Calculated properties

formula  symmetry  theory  average DOS within approximately ±0.2 eV of the Fermi level [states/eV per atom]  average band velocity magnitude at EF [10⁵ m/s]
Ge2Si  Fm-3m  DFT (PBE)  0.518  11.16